First-principles data

At the r2SCAN+rVV10 level, monoclinic BiSr₂AsO₂Te₃ (Cm) (in the unit cell of Sr₂BiSbO₂Te₃) shows an orientationally averaged effective hole mass (harmonic average) of 0.259 m_0. According to DFT-r2SCAN, orthorhombic aluminum titanate (Pnnm) (remark: doubtful) has an orientationally averaged effective hole mass (harmonic average) of 4.086 m_0. At the r2SCAN+D3(BJ) level, monoclinic Ga₄In₂SeS₅ (Cm) shows an orientationally averaged effective hole mass (harmonic average) of 0.403 m_0. At the r2SCAN+D3(BJ) level, monoclinic CCl₃F₃Si (C2/m) (remark: doubtful) shows an orientationally averaged effective hole mass (harmonic average) of 3.345 m_0. At the DFT-r2SCAN level, tetragonal Cd₂GeSiN₄ (I4̄2m) shows an orientationally averaged effective hole mass (harmonic average) of 1.445 m_0. According to WC, cubic ScLiCs₂Cl₆ (Fm3̄m) (remark: doubtful) has an orientationally averaged effective hole mass (harmonic average) of 1.482 m_0. According to DFT-PBEsol, triclinic cadmium disulfate (P1̄) (remark: doubtful) has an orientationally averaged effective hole mass (harmonic average) of 3.414 m_0. According to mBJ, SiC (P3m1) (+1% uniaxial strain along [1-100]) has an orientationally averaged effective hole mass (harmonic average) of 0.655 m_0 and a median ħω of optical transitions of 8.376 eV. As measured, unstrained SiC (α, hexagonal, P63mc) has a hole mass of 1 m_e. According to rVV10, triclinic C₁₆H₄Cl₄N₄ (P1̄) (P = 1.5 GPa) (remark: doubtful) has an orientationally averaged effective hole mass (harmonic average) of 1.435 m_0. According to DFT-r2SCAN, tetragonal CdTl₂MgF₆ (P4/mmm) (remark: doubtful) has an orientationally averaged effective hole mass (harmonic average) of 0.902 m_0. According to MVS, monoclinic GaNCl (C2/m) has an orientationally averaged effective hole mass (harmonic average) of 1.187 m_0. According to MS2, monoclinic WSnO₅ (C2) (ε = +3% along [010], all other strain components zero) (remark: doubtful) has an orientationally averaged effective hole mass (harmonic average) of 3.260 m_0. According to MS0, cubic SnMg₆O₈ (Fm3̄m) (-0.75% equibiaxial strain in (001)) (remark: doubtful) has an orientationally averaged effective hole mass (harmonic average) of 1.565 m_0. According to DFT (LDA), tetragonal InK₂CsBr₄ (I4/mmm) (P = 2 GPa) has an orientationally averaged effective hole mass (harmonic average) of 0.393 m_0. At the r2SCAN+D3(BJ) level, trigonal W₂Mo₂S₇Te (P3m1) shows an orientationally averaged effective hole mass (harmonic average) of 1.155 m_0. According to PBEsol+D3, C10H12N4O5Te (P1) (remark: doubtful) has an orientationally averaged effective hole mass (harmonic average) of 4.131 m_0.